| formula | space group | case | functional | calculated band gap [eV] |
|---|---|---|---|---|
| ZnGePAs | R3m | at 2 gigapascals | HSE06 | 0.00 |
| BaSr$_{2}$ZrAl$_{2}$O$_{9}$ | P$\bar{3}$m1 | ε$_{biax}$ = -1% in the (0001) plane | HSE12+SOC | 0.00 |